With DFT-r2SCAN, we obtain for the (001) surface of Mn2Ni4Zn3 in C2/m (14.7 Å film) an average DOS within approximately ±0.2 eV of the Fermi level of 0.536 states/eV per atom, a DOS spin polarization near E_F of -29.83 % and a largest on-site spin moment of 3.650 μB.
Calculations on a slab model of the (11-20) surface of Al1 In1 Sc1 (thickness ~14 Å, Cd replacing the outermost Al atoms) with DFT (LDA) yield an average DOS within approximately ±0.2 eV of the Fermi level of 0.623 states/eV per atom.
With optPBE-vdW, we obtain for In6 Y1 Zr5(001) surface in No. 71 (13.4 Å thick layer) an average DOS within approximately ±0.2 eV of the Fermi level of 0.920 states/eV per atom.
With TM, we obtain for Al2 Sr1 Zn2(100) surface in No. 139 (6.3 Å thick layer) (remark: doubtful) an average DOS within approximately ±0.2 eV of the Fermi level of 0.646 states/eV per atom.
With DFT-PBEsol, we obtain for a slab model of the (100) surface of Ag1 Mg1 Sr1 (roughly 9 angstroms thick, using the ordered phase's crystallographic axes) an average DOS within approximately ±0.2 eV of the Fermi level of 0.575 states/eV per atom.
With DFT-PBEsol, we obtain for Al1 Pt2 Sc3(100) surface in No. 71 (5.3 Å thick layer) an average DOS within approximately ±0.2 eV of the Fermi level of 0.834 states/eV per atom.
With DFT-r2SCAN, we obtain for As1 Au1 Te4 in No. 12 an average DOS within approximately ±0.2 eV of the Fermi level of 0.478 states/eV per atom.
Calculations on Mo5 Ta4 in No. 139 with r²SCAN+SOC yield an average DOS within approximately ±0.2 eV of the Fermi level of 0.590 states/eV per atom.
With r²SCAN+D3(BJ), we obtain for In1 S1 Sc2 in No. 166 an average DOS within approximately ±0.2 eV of the Fermi level of 0.464 states/eV per atom and a mean carrier speed at the Fermi energy of 4.545 10⁵ m/s.
With DFT-PBEsol, we obtain for the (010) surface of HfNb2IrO8 in Cmmm (10.2 Å film) (remark: doubtful: the run may have ended in a false, metastable or unconverged electronic or spin state) an average DOS within approximately ±0.2 eV of the Fermi level of 0.159 states/eV per atom.
Calculations on Ge3 Pd2 Sc2(010) surface in No. 63 (8.8 Å thick layer) with MVS yield an average DOS within approximately ±0.2 eV of the Fermi level of 0.504 states/eV per atom.
With vdW-DF-cx, we obtain for Au1 Ni6 Zn5(001) surface in No. 10 (12.5 Å thick layer) (remark: doubtful: the cells may differ in a second way, such as a distortion that only some of them made, so their differences needn't come from the stated change) an average DOS within approximately ±0.2 eV of the Fermi level of 0.458 states/eV per atom.
With MS-B86bl, we obtain for Al2 P1 Zr6(10-10) surface in No. 189 (13.0 Å thick layer) an average DOS within approximately ±0.2 eV of the Fermi level of 0.959 states/eV per atom.
With MVS, we obtain for the (001) surface of Ta4SiSe8 in F-43m (5.2 Å film) an average DOS within approximately ±0.2 eV of the Fermi level of 0.504 states/eV per atom.
With TASK, we obtain for a slab model of the (001) surface of Ga1 Mn1 Sn1 (thickness ~12 Å, In replacing the outermost Sn atoms) an average DOS within approximately ±0.2 eV of the Fermi level of 0.450 states/eV per atom, a DOS spin polarization near E_F of -5.39 % and a largest on-site spin moment of 3.667 μB.
With DFT-HSE06, we obtain for Ta4 W5 in No. 164 an average DOS within approximately ±0.2 eV of the Fermi level of 0.600 states/eV per atom.
Calculations on Fe1 Ta1(110) surface in No. 221 (10.7 Å thick layer) with DFT (LDA) yield an average DOS within approximately ±0.2 eV of the Fermi level of 0.848 states/eV per atom, a DOS spin polarization near E_F of 34.90 %, a largest on-site spin moment of 0.691 μB, a MAE per atom (> 0 for easy axis) of 0.017 meV per atom, a MAE per unit area of the film (positive for easy axis) of 0.220 mJ/m² and an atomic orbital magnetic moment (most magnetic element) of 0.019 μB.
Calculations on the (100) surface of LaRuSn3 in I4mm (4.7 Å film) with r²SCAN+SOC (remark: doubtful) yield an average DOS within approximately ±0.2 eV of the Fermi level of 0.532 states/eV per atom.
With DFT-HSE06, we obtain for Sr2PtAl in R3m an average DOS within approximately ±0.2 eV of the Fermi level of 0.665 states/eV per atom and a mean carrier speed at the Fermi energy of 5.265 10⁵ m/s.
With DFT-HSE06, we obtain for a slab model of the (10-10) surface of Cu2 Rh1 Sc3 (approximately 8 Å thick, {211} in cubic notation, with silver replacing the outermost copper) an average DOS within approximately ±0.2 eV of the Fermi level of 0.613 states/eV per atom.
With SG4, we obtain for Al1 Au2 Ba1 Ga1(100) surface in No. 119 (8.9 Å thick layer) an average DOS within approximately ±0.2 eV of the Fermi level of 0.711 states/eV per atom.
With DFT (LDA), we obtain for Ir1 Pt1 Rh2(11-20) surface in No. 166 (12.2 Å thick layer) an average DOS within approximately ±0.2 eV of the Fermi level of 1.491 states/eV per atom.
With DFT-PBEsol, we obtain for In2 La3 Zn1(110) surface in No. 123 (5.3 Å thick layer) (remark: doubtful) an average DOS within approximately ±0.2 eV of the Fermi level of 1.068 states/eV per atom.
Calculations on the (11-20) surface of BaHfAu2Ga2 in P-6m2 (8.9 Å film) with DFT-HSE06 yield an average DOS within approximately ±0.2 eV of the Fermi level of 0.547 states/eV per atom.